Q: What does r²SCAN+rVV10 give for a 6-atom Zn cluster on monolayer WSe2 (unreacted with the surface) (remark: this method missed its lab check; a larger cell may hold a lower, longer shape)?
A: The energy of the heaped or upright form less the flat-lying form is 0.26 eV.

Q: What does r²SCAN-D4/SMD//B3LYP-D4 give for the aqueous cleavage of the Si-Si bond of Si(SiH3)2(OH)-SiH3 (a cluster model of silicon) by HF2⁻ (6 further explicit waters, etchant at 1 mol/L, associative path) (remark: this method missed its lab check)?
A: The Gibbs energy of the reactant complex relative to the separated reactants (25 °C) is 17.2 kJ/mol, the Gibbs energy of the first transition state relative to the separated reactants (Si-F forms, 25 °C) is 61.8 kJ/mol, the Gibbs energy of the intermediate relative to the separated reactants (adduct, 25 °C) is 48.8 kJ/mol, the Gibbs energy of the second transition state relative to the separated reactants (Si-Si breaks and H transfer, 25 °C) is 87.1 kJ/mol and the Gibbs energy of the product complex relative to the separated reactants (25 °C) is -69.9 kJ/mol.

Q: What does rev-vdW-DF2 on r²SCAN+rVV10 geometries give for free-standing h-BN monolayer with one hexagonal ring removed and its 6 rim atoms each terminated with one H, plus one V adatom (remark: the same calculation in r2SCAN+rVV10 missed its lab check)?
A: The binding energy (at its deepest site, against the free atom, positive if bound) is 0.78 eV, the energy relative to the free atom (at the transition state for passing through) is -0.23 eV, the energy relative to an adatom on the pristine sheet (at its deepest site) is -0.01 eV and the energy relative to an adatom on the pristine sheet (at the transition state for passing through) is 0.54 eV.

Q: What does B3LYP-D4/C-PCM give for the first intermediate in the aqueous cleavage of the Si-N bond of Si(NHSiH3)2(OH)-NHSiH3 (a cluster model of silicon nitride) by H3PO4 with H3O⁺ (3 further explicit waters, etchant at 1 mol/L, its parts already together, associative path; at this point: adduct)?
A: The Si-N distance (bond to the leaving group) is 1.718 Å.